We ran r²SCAN+rVV10 on the (100) facet of Sc3GaO [Pm-3m, No. 221] and found that its specific surface energy is 1.41 J m-2. We ran r²SCAN+rVV10 on AgInGeSe4 [I-4] and found that its mass density is 5.59 g/cm³, its decomposition energy ΔE_d (compound minus competing phases) is -16 meV per atom and its cohesion energy is 3.39 eV per atom.